First-principles data

MnFe<sub>3</sub>Si<sub>4</sub> in R3, +1.6% biaxial (0001) strain at constant perpendicular cell length by r²SCAN -> net magnetic moment 0.65 μB per atom
Zr<sub>4</sub>In<sub>2</sub>AlGa in Cmmm, ε<sub>biax</sub> = -2% in the (001) plane by r2SCAN+D3(BJ) (remark: doubtful) -> energy relative to the unstrained cell 11.54 meV/atom
Au<sub>2</sub>ZnGa<sub>3</sub> in P4<sub>2</sub>/mcm by optB88-vdW (remark: doubtful: it includes the strain energy of another functional's geometry) -> energy relative to the Pn-3m order -0.983 meV/atom
beta-MgMoO4 in C2/m, +4.5% uniaxial strain along [100], other dimensions held by GGA-PBEsol (remark: doubtful) -> hole mass (harmonic mean over directions) 6.400 m_e
Ge<sub>2</sub>H<sub>12</sub>B<sub>2</sub>N<sub>2</sub> in P2<sub>1</sub>/c by r2SCAN+rVV10 -> mean electron effective mass 0.74 electron masses
Pd<sub>3</sub>Ag<sub>2</sub> in P4/mmm, +2% biaxial (001) strain at constant perpendicular cell length by HSEsol -> density of states within about 0.2 eV of the Fermi level 0.468 states/eV per atom, energy relative to the unstrained cell 11.95 meV/atom, mean in-plane stress, positive in tension 5.830 GPa
BiSb<sub>3</sub>Te<sub>6</sub> in C2/c by MACE-MPA-0 (machine-learned potential) -> formation energy -0.05 eV per atom
Co2Pt5Ni3 in C2/m, -0.8% biaxial strain in the (001) plane by GGA-PBEsol -> volume 12.8 Å³ per atom